DFT results

Crystal	System	Method	Remark	Fermi contact term of the ¹H hyperfine interaction [MHz]	Smallest-magnitude principal value of the ¹H hyperfine tensor [MHz]	Second-strongest principal hyperfine coupling to the hydrogen-1 nucleus [MHz]	Largest-magnitude principal value of the ¹H hyperfine tensor [MHz]
a-InGaZnO4 cooled at a rate of 3 × 10¹² K/s	H atom (neighbours In at 1.77 Å (which has 5 O); nearest O at 2.44 and 2.62 Å) at an O vacancy holding one H (charge 0; as H on metal; the missing O was bonded to 1 In, 1 Ga and 2 Zn; nearest metals Ga at 1.8 Å, Zn at 2.1 Å, In at 2.4 Å, Zn at 2.5 Å and Ga at 3.5 Å)	r2SCAN	not checked against measurements; a learned potential made the glass; it may ionize in a larger cell; this form is never the stable one in HSE06	72.8	69.3	70.0	79.0